Simulation summary

KPrPdO3 (potassium praseodymium palladium oxide) (space group C2/m) by GGA-PBE => volumetric mass density 5.65 g/cc, signed distance to the hull of all other phases (positive above) 10 meV atom⁻¹
Ba2MnUO6 (barium manganese uranium oxide) (space group Fm-3m) by r²SCAN+U => volumetric mass density 7.22 g/cc, signed distance to the hull of all other phases (positive above) -33 meV atom⁻¹
CsFeWO5 (cesium iron tungsten oxide) (space group P31) by r²SCAN+rVV10 => volumetric mass density 4.86 g/cc, signed distance to the hull of all other phases (positive above) 111 meV atom⁻¹, energy of cohesion 5.64 eV per atom
SrCu3O4 (strontium copper oxide) (space group Cmmm) by r²SCAN => volumetric mass density 5.35 g/cc, signed distance to the hull of all other phases (positive above) 27 meV atom⁻¹, energy of cohesion 4.43 eV per atom
ZnPt(CN)4 (space group P42/mcm) by r²SCAN => volumetric mass density 3.14 g/cc, signed distance to the hull of all other phases (positive above) 225 meV atom⁻¹, energy of cohesion 5.58 eV per atom
Tl4SnTe3 (thallium tin telluride) (space group I4/mcm) by GGA-PBE => volumetric mass density 8.20 g/cc, signed distance to the hull of all other phases (positive above) 6 meV atom⁻¹, energy of cohesion 2.60 eV per atom, total density of states (TDOS) at EF 0.003 per eV per atom [measured: density = 8.53 g/cm³ (tetragonal, directly measured)]
Mg2CdSb2 (magnesium cadmium antimonide) (space group P3m1) by r²SCAN+rVV10 => volumetric mass density 5.15 g/cc, signed distance to the hull of all other phases (positive above) 10 meV atom⁻¹, energy of cohesion 2.45 eV per atom
VCrBeB2 (vanadium chromium beryllium boride) (space group P42/mnm) by r²SCAN => volumetric mass density 5.10 g/cc, signed distance to the hull of all other phases (positive above) 124 meV atom⁻¹, energy of cohesion 5.34 eV per atom, total density of states (TDOS) at EF 0.40 per eV per atom
tetragonal CsAuBr3 perovskite (space group I4/mmm) by r²SCAN => volumetric mass density 5.41 g/cc, signed distance to the hull of all other phases (positive above) -46 meV atom⁻¹, energy of cohesion 2.66 eV per atom
orthorhombic Sb2Se3 by r²SCAN+rVV10 => volumetric mass density 5.74 g/cc, signed distance to the hull of all other phases (positive above) -51 meV atom⁻¹, energy of cohesion 3.03 eV per atom [measured: density = 5.81 g/cm³ (orthorhombic), cohesive energy = 2.82 eV per atom (heats of formation)]
Ni2O3 (space group Cc) by r²SCAN+U => volumetric mass density 5.83 g/cc [measured: Ni2O3 (phase not stated): density = 4.83 g/cm³]
ZrPtGe (zirconium platinum germanide) (space group Pnma) by HSE => volumetric mass density 11.69 g/cc, signed distance to the hull of all other phases (positive above) 30 meV atom⁻¹
ilmenite NaSbO3 by GGA-PBEsol => volumetric mass density 4.87 g/cc [measured: density = 4.95 g/cm³ (brizziite, calculated from X-ray cell)]
Ca2PtZn (space group Pmc21) by r²SCAN => volumetric mass density 5.82 g/cc, signed distance to the hull of all other phases (positive above) 2 meV atom⁻¹, energy of cohesion 3.54 eV per atom, total density of states (TDOS) at EF 0.50 per eV per atom
V5F18 (space group P-31m) by r²SCAN+U => volumetric mass density 2.68 g/cc, signed distance to the hull of all other phases (positive above) 18 meV atom⁻¹
NaAuSb (sodium gold antimonide) (space group Pnma) by PBE0 => volumetric mass density 7.92 g/cc
Ag2ZnGeTe4 (space group I-42m) by r²SCAN+rVV10 => volumetric mass density 5.97 g/cc, signed distance to the hull of all other phases (positive above) 23 meV atom⁻¹, energy of cohesion 2.91 eV per atom
La2MnGaO6 (lanthanum manganese gallium oxide) (space group P21/c) by GGA-PBE => volumetric mass density 6.62 g/cc, energy of cohesion 5.98 eV per atom
Pm4Bi2O9 (promethium bismuth oxide) (space group C2/m) by r²SCAN => volumetric mass density 8.27 g/cc, signed distance to the hull of all other phases (positive above) 11 meV atom⁻¹
LaAuGe (lanthanum gold germanide) (space group P-6m2), NSP calculation by r²SCAN => volumetric mass density 9.37 g/cc, energy of cohesion 4.69 eV per atom, total density of states (TDOS) at EF 0.613 per eV per atom
RbSrPd4Tl2 (space group C2/c) by r²SCAN => volumetric mass density 7.90 g/cc, signed distance to the hull of all other phases (positive above) 51 meV atom⁻¹, energy of cohesion 3.23 eV per atom, total density of states (TDOS) at EF 0.38 per eV per atom
MnVN2 (manganese vanadium nitride) (space group P4/mmm) by r²SCAN => volumetric mass density 6.10 g/cc, energy of cohesion 5.28 eV per atom, total density of states (TDOS) at EF 0.457 per eV per atom
MoFeP2 (molybdenum iron phosphide) (space group P63/mmc), NSP calculation by r²SCAN => volumetric mass density 6.80 g/cc, energy of cohesion 4.74 eV per atom, total density of states (TDOS) at EF 0.59 per eV per atom
intermetallic SrRh2Ga2 (space group I4/mmm) by r²SCAN => volumetric mass density 7.47 g/cc, signed distance to the hull of all other phases (positive above) -56 meV atom⁻¹, energy of cohesion 4.43 eV per atom, total density of states (TDOS) at EF 0.25 per eV per atom